Computed values

formula & symmetry & case & functional & remark & computed E_gap [eV] \\
\hline
V4InGaC2(11-20) surface & P-6m2 & 4.4 Å thick layer & DFT-HSE06 & - & 0.00 \\
Mg2CuInS4 & I-42m & (100) surface, 5.6 Å film & DFT-PBEsol & - & 0.97 \\
IrCo3Ni & Cm & - & DFT-HSE06 & - & 0.00 \\
PdAu6In2 & C2/m & (010) surface, 4.1 Å film & DFT-HSE06 & - & 0.00 \\
Nb2WMo & Fm-3m & - & DFT-HSE06 & - & 0.00 \\
VTaC2 & - & (100)-oriented film, film thickness ~13 Å & DFT-HSE06 & - & 0.00 \\
MnFe2PtNi2(110) surface & P4mm & 3.7 Å thick layer & DFT-HSE06 & not the ground state & 0.00 \\
PbSnSe2(100) surface & P4/nmm & 6.5 Å thick layer & MS0 & - & 0.36 \\